Formula; Case; Method; Remark; net number of Ir atoms deposited per unit area per cycle at 100 °C [atoms/nm²]
thermal ALD of Ir on Ir(111) from Ir(CH2CHCH2)3, then HCHO; doses: 10 Pa for 2 s then 100 Pa for 10 s, with 5 s purges; a mean-field microkinetic model on r²SCAN+rVV10//rev-vdW-DF2 (worse than guessing on published processes); "this model missed its lab check; the precursor already loosens a ligand as it lands; the model has no sink for the precursor's carbon, so any that stays limits growth; no growth of Ir, with solid C favoured; that may be false, as this functional puts deposition too far uphill"; 0.031